{"compound": "Mg₃Hg₄Se₂Te₅", "space_group": "R3m, rhombohedral", "system": "uniaxially strained by -1.6% along [0001]", "method": "PET-OMat-S (machine-learned potential)", "volume per atom [Å^3/atom]": 33.4}
{"compound": "PdAuSn", "space_group": "F4̄3m, cubic", "method": "DFT (r2SCAN)", "k (589 nm)": 2.915, "k (193 nm)": 1.601}